Computed values

We ran Stillinger-Weber (force field) on CdZn3Te3S (Amm2) and found that its compression modulus is 59 GPa.
We ran DFT (PBEsol) on IrZn₂Ge (P6₃/mmc) and found that its lowest ω_opt(Γ) (< 0 if imaginary) is 58.85 1/cm, its ab-plane electron-phonon resistivity at room temperature is 13.82 μΩ cm, its ρph(300 K) along c is 94.70 μΩ cm, its electron-phonon mass enhancement parameter λ is 0.450 and its electron MFP at room temperature is 9.551 nm.
When Ca3SeSi2C (Cmmm) is calculated with DFT (PBEsol), the calculated E_gap is 0.00 eV.
We ran DFT (r2SCAN) on Cu₃Sn (P6₃/mmc) (+2% biaxial strain in the (0001) plane) and found that its strain along the (0001) plane normal is -1.702 %.
We ran DFT-LDA on Y₂SeSTe (Imm2) (remark: doubtful: it includes the strain energy of another functional's geometry) and found that its ΔH_mix relative to Y₂Se₂Te (Immm) and Y₂S₂Te (Immm) is 11.17 meV per atom.
When Hf₃TiCN₃ (Pm-3m) (on the lattice of Hf3ZrCN3) is calculated with hybrid DFT (HSE06), the near-Fermi-level density of states (DOS, window half-width ≈ 0.2 eV) is 0.280 states/eV per atom.
We ran GAM on HfPtNiSi₂ (I-4m2) and found that its formation enthalpy is -0.90 eV atom⁻¹.
We ran hybrid DFT (HSE06) on Ga3BP4 (Pmm2) and found that its calculated E_gap is 1.62 eV.
When InAl₄Sb₅ (Imm2) is calculated with DFT (PBEsol), the harmonic average of the effective mass of holes over crystal directions is 0.162 m₀, the Hill shear modulus is 27.20 GPa, the isotropic Young's modulus in the Voigt–Reuss–Hill (VRH) scheme is 69.36 GPa, the Poisson's ratio (Voigt–Reuss–Hill average) is 0.275 and the empirically estimated Vickers hardness is 4.107 GPa.
We ran rVV10 on HfZrTiS₆ (Cm) and found that its calculated E_gap is 0.40 eV.
We ran hybrid DFT (HSE06) on NbS (P-6m2) (+2% biaxial strain in the (10-10) plane) (remark: without LO-TO splitting) and found that its highest-frequency Γ mode without LO–TO splitting is 359 1/cm.
We ran SevenNet-0 (machine-learned potential) on open-framework Si (Si24) (Cmcm) (+3.38% shear strain between [010] and [001]) and found that its lowest ω_opt(Γ) (< 0 if imaginary) is 50.72 1/cm.
We ran DFT (r2SCAN) on CrRh2 (Cmcm) and found that its volume per atom is 12.9 A^3/atom.
We ran DFT (r2SCAN) on FrKCl2 (R-3m) and found that its low-frequency dielectric constant is 5.5.
When InGaV₂O₈ (C2/m) is calculated with PBEsol+U, the mean clamped-ion dielectric constant is 4.314 and the mean long-wavelength refractive index is 2.077.
We ran SevenNet-0 (machine-learned potential) on InGa2AlAs4 (Pmm2) (+2.4% biaxial strain in the (100) plane) and found that its E_strain is 8.706 meV per atom and its ⟨σ∥⟩ (tension positive) is 2.277 GPa.
When Mg₂Zn₃O₅ (I4/mmm) (+3% biaxial strain in the (001) plane, other dimensions held) is calculated with DFT (PBEsol), the E_strain is 18.39 meV per atom and the ⟨σ∥⟩ (tension positive) is 9.735 GPa.
We ran DFT (r2SCAN) on BaSr₃Li₄Sb₄ (C2/m) and found that its lowest ω_opt(Γ) (< 0 if imaginary) is 63.75 1/cm.
We ran B1WC on BaScF₅ (P4/mmm) and found that its calculated E_gap is 7.12 eV.
When Na₇LiO₄ (P-43m) is calculated with PBEsol+D3(BJ), the volume per atom is 12.9 A^3/atom.
When CaRhP (P6₃/mmc) is calculated with DFT (PBEsol), the elastic stiffness coefficient c33 is 99.61 GPa, the elastic stiffness coefficient c44 is 31.58 GPa, the Poisson's ratio (Voigt–Reuss–Hill average) is 0.350, the polycrystalline longitudinal sound velocity is 5.314 km s⁻¹, the polycrystalline shear wave velocity is 2.555 km s⁻¹ and the elastic-constant Debye temperature TD is 320.1 K.
We ran DFT (PBEsol) on In₂BiP (P-4m2) and found that its volume per atom is 31.2 A^3/atom.
We ran rVV10 on PbO (Pnma) (-1% biaxial strain in the (100) plane) and found that its lowest ω_opt(Γ) (< 0 if imaginary) is 14.36 1/cm.
We ran DFT (r2SCAN) on VRh (P2/m) (-1% biaxial strain in the (001) plane) and found that its lowest ω_opt(Γ) (< 0 if imaginary) is 120.0 1/cm.
When In2MnHgF6 (Fm-3m) is calculated with PBEsol+SOC, the maximum local spin moment is 2.791 μ_B and the highest atom-resolved orbital moment mL in absolute value is 0.021 μ_B.
We ran WC on TaPd2Ga (P4/mmm) and found that its formation enthalpy is -0.47 eV atom⁻¹.
When zircon-type ScVO4 (I41/amd) (at 8 GPa) is calculated with HSE06+BSE, the binding energy of the first direct exciton is 0.440 eV and the index of refraction at 589 nm (excitons included) is 2.303.
We ran hybrid DFT (HSE06) on TiVSn₂O₈ (Immm) (remark: doubtful: the cell and its end members may not have kept one structure) and found that its ΔH_mix relative to VSnO₄ (Cmmm) and TiSnO₄ (Cmmm) is 5.884 meV per atom.
We ran BEEF-vdW on HfZrGe (P4/nmm) and found that its near-Fermi-level density of states (DOS, window half-width ≈ 0.2 eV) is 0.645 states/eV per atom.
We ran DFT (r2SCAN) on LaRh2B2C (I4/mmm) (remark: without LO-TO splitting) and found that its highest-frequency Γ mode without LO–TO splitting is 1210 1/cm.
We ran DFT (PBEsol) on AgIn₃ (P4/mmm) and found that its formation enthalpy is 0.00 eV atom⁻¹.
When TaSi (Pnma) (+1% uniaxial strain along [001]) is calculated with SevenNet-0 (machine-learned potential), the E_strain is 0.851 meV per atom and the uniaxial stress σ (positive in tension) is 1.783 GPa.